{"compound": "Mo2NiRu", "space_group": "Cmmm, orthorhombic", "method": "MACE-MPA-0 (machine-learned potential)", "bulk modulus [GPa]": 251}
{"compound": "NbSe4Tl3", "space_group": "I-43m, cubic", "method": "LDA", "volume [Å³/atom]": 28.3}
{"compound": "CNTa2Ti2", "space_group": "P-3m1, trigonal", "method": "r2SCAN", "volume [Å³/atom]": 13.1}
{"compound": "2H-SiC", "space_group": "P63mc", "lab value": "SiC (6H, P63mc): thermal conductivity = 273 W/(m K) (single crystal, along c, 300 K, semi-insulating); SiC (phase not stated): thermal conductivity = 5 W/(cm K) (approximate value); SiC (α, P63mc): thermal conductivity = 490 W/(m K) (in the basal plane)", "method": "PBEsol", "lowest optical phonon at the zone centre (negative if imaginary) [cm⁻¹]": 253.4, "mean lattice thermal conductivity at 300 K [W/(m K)]": 495.1, "lattice thermal conductivity across the c axis at 300 K [W/(m K)]": 517.5, "lattice thermal conductivity along the c axis at 300 K [W/(m K)]": 450.2, "mean lattice thermal conductivity at 300 K with a single isotope of each element [W/(m K)]": 560.0}